Task: estimate the DFT (r2SCAN) result for the (100) face of Ge2HfTa2Ti in I4mm, #107 (7.6 Å slab).
Answer: density of states within about 0.2 eV of the Fermi level 0.989 states/eV per atom

Q: What does hybrid DFT (HSE06) give for Hf5Te4 in I4/m?
A: The density of states within about 0.2 eV of the Fermi level is 0.492 states/eV per atom.

Q: What does DFT (r2SCAN) give for a (10-10)-oriented film of In3PtSn2Y3 (thickness: approx. 13 Å, indexing: ordered cell)?
A: The density of states within about 0.2 eV of the Fermi level is 0.328 states/eV per atom.

Task: estimate the BLYP result for a (110) film of YScCu (about 12 Å thick (on the ordered crystal's own axes), with Zn for the outermost Cu).
Answer: density of states within about 0.2 eV of the Fermi level 1.448 states/eV per atom

Task: estimate the WC result for the (111) face of Ir3Mn in Pm-3m, #221 (8.7 Å slab).
Answer: density of states within about 0.2 eV of the Fermi level 1.212 states/eV per atom, spin polarisation near the Fermi level 13.31 % and largest spin moment on one atom 3.369 μB

Q: What does r2SCAN+rVV10 give for the (100) face of AuSi2Y2 in P4/mbm, #127 (6.8 Å slab) (remark: doubtful)?
A: The density of states within about 0.2 eV of the Fermi level is 0.490 states/eV per atom.

Task: estimate the DFT (r2SCAN) result for the (100) face of Bi2Mg4N in I4/mmm, #139 (8.7 Å slab).
Answer: density of states within about 0.2 eV of the Fermi level 0.322 states/eV per atom

Q: What does SOGGA give for the (100) face of LaMgSn in I4/mmm, #139 (6.8 Å slab) (remark: doubtful)?
A: The density of states within about 0.2 eV of the Fermi level is 0.965 states/eV per atom.

Task: estimate the hybrid DFT (HSE06) result for a (001) film of MnGaSn (about 12 Å thick, with In for the outermost Sn).
Answer: density of states within about 0.2 eV of the Fermi level 0.375 states/eV per atom, spin polarisation near the Fermi level -3.49 % and largest spin moment on one atom 3.819 μB

Q: What does PBEsol+SOC give for the (010) surface of La2AlSi in Amm2 (11.2 Å film)?
A: The density of states within about 0.2 eV of the Fermi level is 1.005 states/eV per atom.

Task: estimate the DFT (r2SCAN) result for the (100) face of AgBiSTe in P4/nmm, #129 (7.0 Å slab).
Answer: density of states within about 0.2 eV of the Fermi level 0.119 states/eV per atom

Q: What does r2SCAN+rVV10 give for the (110) face of CoFeNi4 in Pmm2, #25 (4.0 Å slab)?
A: The density of states within about 0.2 eV of the Fermi level is 0.893 states/eV per atom and the largest spin moment on one atom is 3.236 μB.